Computed values

1. ZnMnSr$_{2}$O$_{2}$SeS (P3m1): SOGGA (remark: doubtful: it includes the strain energy of another functional's geometry) formation enthalpy -1.7 eV per atom
2. Sc5TiRu8In2 (P2/m): PBEsol N(E) within ~0.4 eV of E$_{F}$ 0.826 states/eV per atom, Hill shear modulus 73.16 GPa, Young's modulus (Voigt–Reuss–Hill average) 192.3 GPa, Voigt-Reuss-Hill Poisson ratio ν$_{VRH}$ 0.314, polycrystalline longitudinal elastic wave velocity v$_{l}$ 5.583 km s⁻¹, transverse acoustic velocity v$_{T}$ in polycrystalline form 2.906 km s⁻¹
3. Zr2CrMnFe2 (Cmcm): PBEsol magnetic moment 0.5 μ_B/atom
4. Pt$_{2}$Fe$_{4}$NbTa (P4/mmm), no spin: PBEsol calculated band gap 0.0 eV